Computed values

With PBEsol, we obtain for the (11-20) surface of LiSbTe2 (P-3m1) (4.3 Å film) a mean distance to the nearest neighbour of 2.735 Å, a distance between the film's outermost nuclei of 2.592 Å and a shortest distance between two atoms of 2.712 Å.
Calculations on MgZnSnGeO6 (R3) with PBEsol yield a lattice constant a of 5.136 Å and a lattice constant c of 13.88 Å.
With PBE, we obtain for LiAgTe (110) (F-43m) (9.2 Å thin film) (remark: doubtful: it includes the strain energy of another functional's geometry) a surface energy of 0.2 J/m².
Calculations on Nb substituting for Ti (site 1 of 2) in Ti4Si3Ge (Pmmm) (25% Nb) with PBE yield a density of states within about 0.4 eV of the Fermi level of 0.597 states/eV per atom.
With vdW-DF2, we obtain for a free-standing 2D crystal of ordered W0.5Mo0.5O3 (Pmn21) (layer count 1) (remark: doubtful) an electron affinity of 7.2 eV.
Calculations on the (110) surface of RuRh2Co2 (I4/mmm) (7.5 Å film) with PBEsol yield a surface energy of 2.9 J/m².
With LDA, we obtain for the (100) surface of TiTaSi2 (Immm) (5.4 Å film) (remark: doubtful: it includes the strain energy of another functional's geometry) a surface energy of 2.4 J/m².
With SevenNet-l3i5 (machine-learned potential), we obtain for CoPt2Si6 (Immm) an energy of formation of -0.5 eV per atom.
Calculations on an Al substitutional on B in w-boron nitride (P63mc) (1-in-24 replacement) with PBE0@PBE yield a calculated widest gap near the Fermi level of 7.239 eV and a calculated gap between filled and empty levels of 7.239 eV. In the lab, undoped BN (h-BN, P63/mmc) shows a band gap of 5.97 eV (approximate).
With LDA, we obtain for TaPbS2 (11-20) (P63/mmc) (6.6 Å thin film) a work function of 4.4 eV.
With PBEsol, we obtain for Pb2Sb3AsO12 (P312) a hole mass (harmonic mean over directions) of 0.667 m_e.
With PBEsol, we obtain for NbHf2VO8 (C222) (remark: doubtful: the cell and its end members may not have kept one structure) an energy of mixing from NbHf3O8 and NbV3O8 in the C222 structure of -25.15 meV/atom.
With HSE06@PBE, we obtain for a neutral missing O atom (next to 1 Hf and 2 Sn) in HfSnO4 (Cmmm) (24-atom host supercell) a calculated widest gap near the Fermi level of 1.852 eV and a calculated gap between filled and empty levels of 1.852 eV.
Calculations on neutral Ge on the Nb site in niobium digermanide (P3212) (27-atom host supercell) with PBE yield a mean outward shift of the defect site's first shell of neighbours of 0.057 Å and a largest shift of a host atom of 0.211 Å.
Calculations on a neutral Hf interstitial in monoclinic HfO2 (P21/c) (24-atom cell, O-rich) with r²SCAN (remark: doubtful: it includes the strain energy of another functional's geometry) yield a defect formation energy of 17.5 eV.
With LDA, we obtain for Cd2PbO4 (Fd-3m) a volume of 14 Å³ per atom.